Calculations on the (101) surface of FeCo2Al3 (space group P4/mmm) (8.0 Å film) with r2SCAN (remark: doubtful: the cells may be in different spin or electronic states, so their differences needn't come from the stated change) yield a work function of 4.16 eV.
With SOGGA, we obtain for a thin film exposing the (100) face of CaPtAl (with a thickness of about 7 Å) a work function of 4.18 eV.
With PBEsol, we obtain for the (100) surface of BaMgPt2Al (space group I-4m2) (6.4 Å film) a work function of 3.57 eV.
With r2SCAN, we obtain for the (101) tetragonal Sc3Rh2Al surface (space group P4/mmm, #123) (thickness t = 12.3 Å) a work function of 3.56 eV.
Calculations on the (100) orthorhombic Zr3CoGe2 surface (space group Pnma, #62) (thickness t = 16.0 Å) with HSEsol yield a work function of 4.12 eV.
With HSE06, we obtain for the (100) tetragonal Y2Au2Bi surface (space group P4/mbm, #127) (thickness t = 3.9 Å) a work function of 4.05 eV.
With r2SCAN, we obtain for the (100) monoclinic Mo2PtPd6 surface (space group C2/m, #12) (thickness t = 11.0 Å) a work function of 4.44 eV.
Calculations on the (100) surface of SrAu2Zn2 (space group P4/nmm) (4.5 Å film) with GAM yield a work function of 3.44 eV.